DFT results

Within transition-state theory with Eckart tunneling on ωB97M-V//ωB97X-D3(BJ), the gas-phase protonolysis WOCl<sub>4</sub> + CH<sub>3</sub>C(O)OH → WO(CH<sub>3</sub>C(O)O)Cl<sub>3</sub> + HCl (remark: this method missed its lab check on rates; overstated, as the saddle lies below the reactants) is found to have a log10 per-collision reaction probability (HPL, 100 °C) of -2.8, a log10 per-collision reaction probability (HPL, 200 °C) of -3.3, a log10 per-collision reaction probability (HPL, 300 °C) of -3.6 and a log10 per-collision reaction probability (HPL, 400 °C) of -3.8. the TiN/o-HfO<sub>2</sub>/TiN stack in short circuit ((001)-oriented Pca2_1 film, Ti-terminated (111) electrodes) (8 cation planes thick, rock-salt TiN strained to fit the film, abrupt single-domain model, polarization counted from cubic fluorite, with 1/2 O added for each outermost cation at its top interface, polarized toward the top interface) was studied in LDA on r²SCAN+rVV10 geometries (remark: not checked against measurements), where its n-type Schottky barrier shift at the top interface with respect to the stoichiometric case equals -0.30 eV. A Ga atom (bonded to 4 O; 3.58 Å from the defect) at an O vacancy (charge +2; the missing O was bonded to 2 Ga; nearest metals Ga at 2.5 Å, Ga at 2.9 Å, Ga at 3.2 Å, Ga at 3.4 Å and Ga at 3.6 Å) in amorphous Ga<sub>2</sub>O<sub>3</sub> was studied in LAK on r²SCAN geometries (remark: such values missed their lab check; a learned potential made the glass; includes a lasting rearrangement of the glass), where its C_Q (e²qQ/h) of ⁷¹Ga equals -16.8 MHz. an m-HfO<sub>2</sub> (-111) slab in vacuum (P21/c, 6 cation layers) (2×1 cell, bare, 2 La and 1 V_O per 87 Å² cell with La substituted for Hf, dopants in the outermost cation layer) was studied in PBEsol on r²SCAN+rVV10 geometries (remark: the same calculation in r2SCAN+rVV10 missed its lab check), where its La segregation energy with respect to the middle of the slab (negative values favour segregation) equals -1.811 eV per La. Within ωB97M-V//ωB97X-D3(BJ), the gas-phase dissociative ionization e⁻ + Ru(acac)2(cod) → Ru(acac)2⁺ + cod + 2 e⁻ (acac: acetylacetonato, cod: 1,5-cyclooctadiene) (remark: not checked against measurements) is found to have a thermodynamic threshold energy at 0 K of 8.80 eV. an isolated Ni adatom on Al(110) was studied in transition-state theory on PBEsol with r²SCAN+rVV10's prefactor (remark: the same calculation in r2SCAN+rVV10 missed its lab check on barriers; the adatom is metastable, as it's lower once it enters or rearranges the surface), where its single-path hopping rate in the most favorable direction at 25 °C equals 63 s⁻¹, its single-path hopping rate in the most favorable direction at 100 °C equals 9500 s⁻¹, its single-path hopping rate in the most favorable direction at 250 °C equals 2.9e+06 s⁻¹ and its single-path hopping rate in the most favorable direction at 400 °C equals 6.8e+07 s⁻¹. AlSb (F-43m) with Ge on 6.25% of the Sb sites (1.1×10²¹ cm⁻³) (periodic array of neutral dopants, at the undoped r2SCAN+rVV10 lattice, no spin-orbit coupling) was studied in HSE06 on r²SCAN geometries (remark: not checked against measurements), where its hole Fermi energy (E<sub>v</sub> − E<sub>F</sub>) with the acceptors replaced by host atoms and their holes compensated by jellium equals 0.280 eV. The band of the antisymmetric Mo-Cl stretch of Cl bonded to Mo (one mode per cell) at the reacting site after the step O-MoCl4* + N2H4 → O-MoCl3(NHNH2)* + HCl (earlier: MoCl5 binds at O-H and loses Cl as HCl) on hydroxylated (101) face of α-cristobalite SiO<sub>2</sub> with 4.9 OH nm⁻² present as single silanols (cell area 1.6 nm²) was studied in rev-vdW-DF2 (remark: the product may have lower forms), where its mean length of the bonds involved in the stretch equals 2.266 Å. a single Si atom on freestanding 1L h-BN with one V_B defect was studied in HSE06-D3(BJ) on r²SCAN+rVV10 geometries (remark: r2SCAN+rVV10 missed the one such barrier measured; partly strain, at r2SCAN+rVV10's lattice constant), where its transition-state energy for permeation relative to the free atom equals -9.86 eV and its energy relative to an adatom on the pristine sheet, at the transition state for passing through equals -9.08 eV. N on C's site next to a vacancy of C in 4H-SiC (P63mc) (on the hexagonal site of C and the quasi-cubic site of C, net spin 1 μB at charge 0 and 0 μB at charge -1) was studied in r2SCAN (remark: such values missed their lab check), where its FWHM at 0 K of the luminescence from hole capture by a centre of charge -1 equals 0.37 eV. Within r²SCAN with semicore states, an O atom (bonded to 2 In and 1 Zn at 2.00 to 2.12 Å) in a-In-Zn-O (cation ratio In:Zn = 1:2) (pristine structure from quench run 7) (remark: such values missed their lab check; a learned potential made the glass; the sign means little, as η is near 1) is found to have an electric quadrupole coupling constant C_Q of the O-17 nucleus of 3.24 MHz. the reaction ScCp3* → ScCp2* + (Cp)* on Al/Sc-terminated Al3Sc(111) precovered with 2.5 (Cp) per nm² (surface cell area 2.03 nm²) was studied in rev-vdW-DF2 (remark: this method missed its lab check on clean surfaces' barriers; the surface itself rearranges; an adsorbed state may be short-lived; only an estimate, as no saddle converged), where its activation barrier relative to the adsorbed reactant equals 0.77 eV. Within r2SCAN, an O atom (bonded to 2 Ga and 2 Zn; 3.89 Å from the defect) at an O vacancy (charge 0; the missing O was bonded to 3 Ga; nearest metals Ga at 1.5 Å, Ga at 1.6 Å, Ga at 2.3 Å, Ga at 3.4 Å and Ga at 3.4 Å) in a-Ga-Zn-O (cation ratio Ga:Zn = 5:1) (remark: such values missed their lab check; a learned potential made the glass) is found to have an electric quadrupole coupling constant C_Q of the O-17 nucleus of 2.98 MHz and a η (EFG) of 0.13. Within LAK on r²SCAN geometries, an O atom (bonded to 1 Ga and 2 Zn; 3.18 Å from the defect) at an O vacancy holding two H (charge +2; as one H on metal and a hydroxyl; the missing O was bonded to 4 Zn; nearest metals Zn at 1.9 Å, Zn at 1.9 Å, Zn at 2.3 Å, Zn at 2.9 Å and Zn at 3.1 Å) in a-Ga-Zn-O (cation ratio Ga:Zn = 1:5) (remark: such values missed their lab check; a learned potential made the glass) is found to have an electric quadrupole coupling constant C_Q of the O-17 nucleus of 4.23 MHz. Within rev-vdW-DF2//r²SCAN+rVV10, the etch reaction BaF2(s) + HCOOH(g) → BaF(HCOO)(g) + HF(g) of BaF<sub>2</sub> bulk phase (Fm-3m) (remark: only r2SCAN+rVV10 has a lab check's verdict) is found to have an energy change of the overall reaction per etched atom of 3.48 eV. Within HSE06 ΔSCF on r²SCAN geometries, a random atom in amorphous In-Ga-Zn oxide (In:Ga:Zn = 3:1:1) (defect-free) (remark: not checked against measurements; a learned potential made the glass) is found to have an average In 3d chemical shift from the mean indium binding energy in the defect-free film (16 sites) of 0.02 eV, an E<sub>b</sub>(In 3d, lowest of 16 sites) − E<sub>b</sub>(In 3d, defect-free film mean) of -0.37 eV, an In 3d core-level shift (CLS) from the mean In 3d BE of the defect-free film, maximum across 16 sites of 0.46 eV, a 1-standard-deviation spread of the In 3d XPS chemical shift over 16 sites of 0.26 eV, an avg. ΔBE(In 3d) (9 sites bonded to 5 O, vs. mean In BE of the defect-free film) of 0.15 eV and an avg. ΔBE(In 3d) (7 sites bonded to 6 O, vs. mean In BE of the defect-free film) of -0.13 eV. Within HSE06 ΔSCF on r²SCAN+rVV10 geometries, a C atom (in C5H15N2Sn; bonded to 3 H and N; one of 4 alike) of the adsorbed product of the step O-H* + SnMe(NMe2)3 → O-SnMe(NMe2)2* + HNMe2 on hydroxylated w-ZnO(0001) with a bridging OH coverage of 5.6 nm⁻² (at a coverage of 0.92/nm²) (remark: not checked against measurements; the slab has an unscreened polarization field; the product may have lower forms) is found to have a core-level C 1s binding-energy shift (relative to C bonded to 3 H and N in gaseous SnMe(NMe2)3) of -1.93 eV. the aqueous cleavage of the Ga-O bond of GaCl2(H2O)-OGa(OH)2(H2O) (a cluster model of Ga2O3) by acid hydrolysis with H3O⁺ (3 further explicit waters, etchant at 1 mol/L, hydrolysis) was studied in ωB97M-V/SMD//B3LYP-D4 (remark: this method missed its lab check; the metal has fewer neighbors than in many solids, so may react far more easily than its film; the metal may hold too few waters; ωB97M-V's barriers on metals are below measured ones; forms with a further bridge, which can be much lower, were left out), where its ΔG‡ component at 25 °C from the electronic energy in vacuum equals 137.2 kJ/mol, its implicit solvation contribution to the free energy barrier at 25 °C equals -107.8 kJ/mol, its ΔZPE term of the free-energy barrier ΔG‡ at 25 °C equals -3.7 kJ/mol, its thermal enthalpy contribution to ΔG‡ at 25 °C equals -2.7 kJ/mol and its activation entropy term −TΔS‡ at 25 °C equals 4.3 kJ/mol. The etch step *AsH2 + *AsH → *As + AsH3(g) (AsH3 forming from AsH2 and a neighbouring AsH; once the site has reacted with 3 HCl) on (110)-oriented InAs with a clean surface (1.57 nm² surface cell) was studied in r²SCAN+rVV10 (remark: the reference surface relaxed to a lower form; the saddle covers only a later part of the step), where its Bader charge of the reacting H atom at the transition state equals 0.04 e. Within r²SCAN+rVV10, 1L In<sub>2</sub>SeTe<sub>2</sub> (α-In<sub>2</sub>Se<sub>3</sub> prototype, bottom→top Se-In-Te-In-Te) (fixed-cell uniform reversal beginning at 4-fold metal down, 6-fold up, s measured as path length over all atoms, polar form with bottom 4-fold metal) (remark: not checked against measurements; rough, as the gap is nearly or fully closed) is found to have an electrostatic potential jump across the slab at s = 0.4 Å, top minus bottom vacuum of -0.81 V, an electrostatic potential jump across the slab at s = 0.81 Å, top minus bottom vacuum of -0.75 V, an electrostatic potential jump across the slab at s = 1.22 Å, top minus bottom vacuum of -0.64 V, an electrostatic potential jump across the slab at s = 1.62 Å, top minus bottom vacuum of -0.48 V, an electrostatic potential jump across the slab at s = 2.03 Å, top minus bottom vacuum of -0.26 V and an electrostatic potential jump across the slab at s = 2.44 Å, top minus bottom vacuum of 0.03 V. Within HSE06 on r²SCAN geometries, an O atom (bonded to 4 Zn; 2.81 Å from the defect) at interstitial H (charge -1; as a hydroxyl; nearest metals Zn at 2.3 Å, Zn at 2.3 Å, Zn at 2.5 Å, Zn at 2.5 Å and In at 2.6 Å) in a-In-Zn-O (cation ratio In:Zn = 1:5) (remark: such values missed their lab check; a learned potential made the glass; it may ionize in a larger cell; metals trap two of the electrons, and in HSE06 such forms are almost never as stable as charge +1) is found to have an electric quadrupole coupling constant C_Q of the O-17 nucleus of -0.82 MHz. Within PBE0-D3(BJ)/SMD//B3LYP-D4 with no outer waters and a literature proton hydration energy, the aqueous half-reaction [VOF(OH)2] + H2O + e⁻ ⇌ [VOF(OH)2(H2O)]⁻ (remark: the same calculation in ωB97M-V/SMD missed its lab check; the method's mean absolute error on like measurements is 0.38 V) is found to have a standard half-cell reduction potential versus SHE of 0.21 V. An O atom (bonded to 3 In and 1 Zn; 3.99 Å from the defect) at interstitial H (charge +1; as a hydroxyl; nearest metals In at 2.6 Å, Zn at 2.6 Å, In at 2.6 Å, In at 2.7 Å and In at 3.2 Å) in a-In-Zn-O (cation ratio In:Zn = 1:1) was studied in HSE06 on r²SCAN geometries (remark: such values missed their lab check; a learned potential made the glass), where its electric quadrupole coupling constant C_Q of the O-17 nucleus equals 2.38 MHz. ruthenium at a Σ5 (001) twist boundary in body-centered cubic molybdenum (1.01 solutes per nm² of boundary) was studied in r2SCAN (remark: this method missed its lab check), where its E<sub>seg</sub> at the most stable site (reference: most stable site in bulk Mo, negative = bound) equals -1.13 eV.